formula & symmetry & functional & atomic volume [Å3/atom] \\
\hline
CaIn4MgSn2 & P4/mmm & DFT (r2SCAN) & 25.4 \\